Simulation summary

## R-3m Y2C(10-14) on I-42d CdSnAs2(110)
r2SCAN+rVV10 results
remark: this method failed a lab check: work of separation
work of separation W_sep: 2.06 J m⁻²

## TaN(10-11) [P-62m] covered by TiAl3(112)
r2SCAN+rVV10 results
work of separation W_sep: 3.04 J m⁻²
shortest interatomic distance across the interface: 1.86 Å
V_CPD: 0.0949 eV

## Fm-3m Pt(100) on P42/mnm RuO2(110)
r2SCAN+rVV10 results
work of separation W_sep: 2.08 J m⁻²
shortest interatomic distance across the interface: 1.92 Å
V_CPD: 0.338 eV

## ZrSi2(010) covered by NbB(010)
r2SCAN+rVV10 results
work of separation W_sep: 4.60 J m⁻²
shortest interatomic distance across the interface: 2.27 Å
V_CPD: -1.48 eV

## YGa2(10-11) covered by CoSi(100)
r2SCAN+rVV10 results
work of separation W_sep: 2.48 J m⁻²
shortest interatomic distance across the interface: 2.34 Å
V_CPD: 0.486 eV

## GaAs(111)B covered by AlAs(111)A, coincidence cell 3
r2SCAN+rVV10 results
work of separation W_sep: 2.59 J m⁻²
shortest interatomic distance across the interface: 2.45 Å
interfacial dipole shift: -0.466 eV

## Ba4Sb2O(001) covered by Ti(0001)
r2SCAN+rVV10 results
remark: this method failed a lab check: work of separation
work of separation W_sep: 1.38 J m⁻²

## Cmcm V2B3(010) on Fm-3m LaSe(100)
r2SCAN+rVV10 results
work of separation W_sep: 2.15 J m⁻²
shortest interatomic distance across the interface: 2.34 Å
V_CPD: 1.68 eV